Calculated properties

Y<sub>2</sub>ZnAl intermetallic [P4/mmm], (110) surface, 7.5 Å thin film; HSE06 hybrid DFT; density of states within about 0.2 eV of the Fermi level: 0.589 states/eV per atom